Calculated properties

Crystal, Symmetry, Case, Theory, Remark, Result
PbSi, Fm-3m, -, GGA-PBEsol, -, calculated band gap 0.00 eV
Cu2MgMn3O8, R-3m, -, GGA-PBE, doubtful: the gap is so narrow that the bands may be inverted, hole mass (harmonic mean over directions) 1.060 m_e
hexagonal Si2Ta, -, -, WC, -, density of states within about 0.2 eV of the Fermi level 0.368 states/eV per atom
Al4P3As, Pm, -1.5% biaxial strain in the (100) plane, GGA-PBEsol, -, volume 20.6 Å³ per atom
B2CrNb2, P4/mbm, -, LDA, -, density of states within about 0.2 eV of the Fermi level 0.363 states/eV per atom
Sb2SeTe2, -, sheet, GGA-PBE, -, mean in-plane Young's modulus of the sheet 62.28 N/m
Ba3CrO6Rh, R-3c, -, PBE+U, -, energy of formation -2.50 eV per atom
AgTh2, I4/mcm, with the lattice vectors of Th2In, GGA-PBEsol, -, density of states within about 0.2 eV of the Fermi level 1.424 states/eV per atom